## Au₃NbTe₂Se₂ in Cmm2, #35
r²SCAN+rVV10 results
electron density of states mass: 0.52 m_e
effective density of conduction states at 300 K: 9.3e+18 per cm³
distance to the next conduction band: 0.46 eV
hole mass: 0.39 m_e
hole density of states mass: 0.42 m_e
effective density of valence states at 300 K: 6.9e+18 per cm³

## HfFeSb in F4̄3m, #216
DFT (r2SCAN) results
formation energy: -0.3 eV per atom

## TiPd₉Sb₂ in P4/mmm, #123
DFT (r2SCAN) results
unscreened plasma energy of free electrons: 3.10 eV
least unscreened plasma energy over polarisations: 2.36 eV
plasmonic quality −ε1/ε2 at 633 nm: 0.03
sunlight absorbed by an opaque piece: 38 %
daylight through a 10 nm film: 16 %
width of hyperbolic range: 0.00 eV

## germania in P1, #1
r²SCAN + SOC results
valence spin splitting: 0.00 meV
conduction spin splitting: 0.00 meV

## HfGa₃Al₂ in Cmmm, #65
DFT (r2SCAN) results
unscreened plasma energy of free electrons: 5.77 eV
least unscreened plasma energy over polarisations: 5.03 eV
lowest plasmon: 15.36 eV
plasmonic quality −ε1/ε2 at 633 nm: 0.32
sunlight absorbed by an opaque piece: 29 %
daylight through a 10 nm film: 13 %

## Mn₂FeCuN in P4/mmm, #123
DFT (r2SCAN) results
formation energy: -0.2 eV per atom

## Y3Cu2Zn in P4/mmm
DFT (r2SCAN) results
width of hyperbolic range: 0.00 eV
mean interband ε2 from 800 to 2500 nm: 32

## RuP₃O₉ in C2/c, #15
r²SCAN shifted to the HSE06 gap results
calculated onset above band gap: 0.02 eV
onset of direct absorption at 10 per μm: 3.71 eV
direct absorption at 589 nm: 0.00 per μm
efficiency of an ideal solar cell 0.5 μm thick by direct absorption: 6.9 %